Computed values

Calculations on the (10-11) surface of Ta5S8 (space group P63/mmc) (ending in half a plane of S over Ta, 2 S, 2 S and 4 Ta and, on the other side, ending in half a plane of S over 2 S and 4 Ta) with r2SCAN yield an average surface energy of the two slab faces of 1.19 J/m^2 and an isotropic part of the mean tensile surface stress of 1.0 N/m. Calculations on a (100)-oriented intermetallic W2Ga5 surface (space group P4/mbm) (Ga-terminated, with Ga and Ga beneath and, on the other side, W-terminated, with Ga beneath) with r2SCAN yield an average surface energy of the two slab faces of 1.43 J/m^2 and an isotropic part of the mean tensile surface stress of 3.4 N/m. With r2SCAN, we obtain for the (011) surface of CaV4O10 (space group Aem2) (ending in 5 O over 2 V and, on the other side, ending in 3 O over 2 O) an average surface energy of the two slab faces of 0.78 J/m^2 and an isotropic part of the mean tensile surface stress of 1.2 N/m. Calculations on the (101) surface of UCu4Al8 (space group I4/mmm) (ending in half a plane of Al over Al and Cu2Al2 and, on the other side, ending in half a plane of Al over UCu2Al2) with r2SCAN yield an average surface energy of the two slab faces of 1.40 J/m^2 and an isotropic part of the mean tensile surface stress of 1.6 N/m. With r2SCAN, we obtain for the (101) surface of SmMg2H7 (samarium magnesium hydride) (space group P41212) (terminated by 3 H, with H beneath and, on the other side, H-terminated, with 2 H beneath) an average surface energy of the two slab faces of 0.66 J/m^2, an offset of occupied surface levels above the VB edge of 0.10 eV and an isotropic part of the mean tensile surface stress of 0.9 N/m. With r2SCAN, we obtain for the (100) surface of SmTl3 (space group Pm-3m) (ending in 2 Tl over SmTl and, on the other side, ending in SmTl over 2 Tl) an average surface energy of the two slab faces of 0.73 J/m^2 and an isotropic part of the mean tensile surface stress of 1.5 N/m. With r2SCAN, we obtain for a (110)-oriented MgCu2-type SrAl2 surface (Al-terminated, with SrAl beneath and, on the other side, SrAl-terminated, with Al beneath) an average surface energy of the two slab faces of 0.96 J/m^2 and an isotropic part of the mean tensile surface stress of 0.2 N/m. With r2SCAN, we obtain for a (110)-oriented Ag2CdSiSeS3 surface (space group Cm) (terminated by a half layer of Se, with Ag beneath and, on the other side, terminated by a half layer of Se, with Cd beneath) an average surface energy of the two slab faces of 0.44 J/m^2, an offset of occupied surface levels above the VB edge of 0.50 eV and an isotropic part of the mean tensile surface stress of 0.2 N/m.